Simulation summary

formula & case & functional & Sr–N(amine) distance [angstrom] & bond distance between strontium and the hydroxyl oxygen [angstrom] & shortest bond distance between strontium and an aqua ligand [angstrom] & longest Sr–O(H2O) bond [angstrom] \\
\hline
aqueous [Sr(NH2OH)(OH)(H2O)6]⁺ ion & dodecahedral, singlet, ligand bound by 1 amine N, protonated at O on N; ligand, in any protonation state: hydroxylamine & B3LYP-D4/C-PCM with no outer waters & 2.787 & 2.469 & 2.624 & 2.686 \\